{"compound": "Ge dangling bond (backed by two Ge and one Si) with N in place of the Ge near the interface of SiO2 on relaxed Si0.25Ge0.75(001)", "system": "in the Si0.25Ge0.75, 0.5 Å away from interface 2", "method": "TASK", "remark": "one site in one model; shallow levels aren't counted", "stable charge with the Fermi level at the VBM of Si0.25Ge0.75 [e]": 0.00, "stable charge with the Fermi level at the CBM of Si0.25Ge0.75 [e]": -2}